Calculated properties

formula	space group	case	functional	remark	result	observed
GeBO3	R-3	-	HSE06	without LO-TO splitting	ω_max(Γ) 1255 cm⁻¹	-
orthorhombic ordered CdSb0.5As0.5	P212121, No. 19	-	HSE06	-	calculated Eg 0.44 eV	-
monoclinic In2Se2Te3	C2/m, No. 12	-	r2SCAN+rVV10	-	total magnetic moment per atom 0.00 Bohr magnetons per atom	-
pilsenite (Bi4Te3)	-	-	HSE06, intrinsic part, bands filled at 300 K	-	HSE06 SHC 987 ħ/e S/cm; SHC for spin along the spin-current direction (HSE06) 125 ħ/e S/cm	-
Sr6Ca2ScO9	P-31m	(2-1-11) surface	r2SCAN	-	specific surface energy 0.57 J m-2	-
orthorhombic Zn2SiO4 (zinc silicate)	Pmn21, No. 31	-	r2SCAN, of the electrons alone, at long wavelengths	-	birefringence magnitude 0.014; refractive index (RI) 1.727	Zn2SiO4 (rhombohedral, R-3): size of the birefringence = 0.02; Zn2SiO4 (willemite, R-3): refractive index = 1.691 (at 589 nm)
NaCaBrCl4	Pnma	-	HSEsol	without LO-TO splitting	ω_max(Γ) 302 cm⁻¹	-
orthorhombic AsBa5K2Sb3	Cmcm, No. 63	-	an independent-particle absorption spectrum (r2SCAN, shifted to HSE06's gap)	-	optical absorption edge taken at α = 1 μm⁻¹ 1.21 eV; independent-particle birefringence Δn in the long-wavelength limit 0.170; polarization-dependent absorption edge shift 0.72 eV; static refractive index in the independent-particle approximation 2.86; IPA optical dielectric constant 8.18; theoretical maximum solar cell efficiency for a film 50 nm thick 13.4 %	-